First-principles data

According to PBEsol, the (011) ZnNi<sub>2</sub>Tb<sub>2</sub> surface [Immm] (nonmagnetic calculation) has a work function φ of 3.02 eV.